- Tl3PO4 (P63), (10-10) surface, ending in Tl over O: r2SCAN meta-GGA surface energy 0.2 J/m²
- Mn2As2O7 (C2/m), (010) surface, ending in Mn over 2 O: r²SCAN+U surface energy 0.8 J/m²
- zinc metavanadate(110) surface (Pbcn, no. 60), O termination above O and V: r2SCAN meta-GGA surface energy 0.7 J/m²
- Ta₂PtSe₇(401) surface (C2/m, no. 12), a half-occupied layer of Se termination above a half-occupied layer of Se, Se, a half-occupied layer of Se, a half-occupied layer of Se and Ta₄Pt₂: r²SCAN+rVV10 surface energy 0.2 J/m²
- LiSr₂Si₃(001) surface (Fddd, no. 70), a half-occupied layer of Sr termination above LiSi₃: r2SCAN meta-GGA surface energy 0.9 J/m²
- NaNpO₂(CO₃) (Pmn2₁, no. 31), (110) surface, Na termination above O: r2SCAN meta-GGA surface energy 0.6 J/m²
- uranium oxide selenide(113) surface (P4/nmm, no. 129), Se termination above U: r2SCAN meta-GGA surface energy 0.8 J/m²
- HgCdSeS(112̄0) surface (R3m, no. 160), HgCdSeS termination above HgCdSeS: r²SCAN+rVV10 surface energy 0.4 J/m²